DFT results

- Sc₂Co₂Si (space group C2/m), neutral vacant silicon site, 35-atom supercell: N12 density of states N(E) averaged over approximately EF ± 0.4 eV 0.985 states/eV per atom
- Ba₂HfTaO₆ (space group Fm3̄m), potassium-for-barium substitution, site fraction 1/8: r²SCAN density of states N(E) averaged over approximately EF ± 0.4 eV 0.170 states/eV per atom
- (110)-oriented Ge₃C₂ surface (space group Imm2), 4.9 Å thick film: DFT-LDA (remark: doubtful) work function φ 4.95 eV
- (100)-oriented WRhPtNi surface (space group I4̄m2), 5.7 Å thick film: HSE work function φ 4.86 eV
- ZrPtSSe₃ (space group Cm), 2D sheet, 2 ML: HSE06+D3 average distance from each atom to its closest neighbor 2.487 Å, thickness between the outermost atoms 9.519 Å, mean interlayer distance 6.280 Å
- CaAu₄Al₈Si (space group P4mm), platinum-for-gold substitution (site 4 of 4), site fraction 1/8: r²SCAN density of states N(E) averaged over approximately EF ± 0.4 eV 0.276 states/eV per atom
- (100)-oriented Pt₂CuAl surface (space group I4/mmm), 6.0 Å thick film: GGA-PBEsol work function φ 5.04 eV
- (010)-oriented Ca₄AgCuN₂ surface (space group Amm2), 5.3 Å thick film: HSE calculated Eg 0.00 eV
- Ba₂AuGa₃Al₄ (space group P4̄m2), strontium-for-barium substitution, site fraction 1/8: HSE ΔE_sub 0.06 eV
- CaCu3S3 (space group R-3): GGA-PBEsol density of states N(E) averaged over approximately EF ± 0.4 eV 0.625 states/eV per atom
- VSnSSe₃ (space group Pm): rVV10 density of states N(E) averaged over approximately EF ± 0.2 eV 0.504 states/eV per atom, spin polarization near the Fermi level 38.40 %, highest spin moment of any atom 0.744 μB
- Ti₂Al₅ (space group I4/mmm): PBEsol+DMFT largest persistent d-electron local moment in the paramagnet 0.237 μB, instantaneous d-shell moment (maximum over sites) 1.671 μB